Within BLYP, PbLa2Se3 (No. 164) is found to have an energy of formation of -1.54 eV per atom.